| Formula | Symmetry | Case | Method | Remark | Result |
|---|---|---|---|---|---|
| HfMoSi | Pnma | (100) surface, 10.4 Å film | DFT (PBEsol) | - | mean distance to the closest neighbouring atom 2.552 Å; slab thickness between the outermost nuclei 9.245 Å; shortest interatomic distance d_min 2.403 Å |
| HfSnS4 | P3m1 | P substituting for S (site 3 of 4), 6.25% P | PBEsol0 | - | calculated largest eigenvalue gap in the neighborhood of the Fermi level 0.971 eV; calculated HOMO-LUMO gap 0.000 eV; cell spin magnetic moment 1 μB; largest atomic spin magnetic moment 0.252 μB |
| Hf3Si3N8 | R3, no. 146 | neutral Si vacancy defect, 28-atom supercell, elemental reference states | DFT (PBE) | doubtful: it includes the strain energy of another functional's geometry | energy of formation 6.52 eV |
| fluorite-type PtAl2 | Fm-3m | (111) surface, 10.2 Å film | DFT (PBE) | - | near-Fermi-level density of states (DOS, window half-width ≈ 0.2 eV) 0.419 states/eV per atom |
| GaAlN2 | P3m1 | (11-20) surface, 4.7 Å film | HSE06@PBE | - | calculated direct band gap 2.850 eV |
| Zr2Ga | I4/mcm | Si substituting for Ga, 1 in 8 | DFT (PBEsol) | - | substitution energy E_sub -1.05 eV |
| hafnium(IV) silicate(110) surface | I41/amd, no. 141 | 4.7-Å-thick slab | DFT (PBEsol) | - | surface energy γ 1.37 J m⁻² |
| HfZrS2Se2 | Cm | sheet, 1 layer | PBE+D3(BJ) | - | ionization potential (IP) 5.72 eV |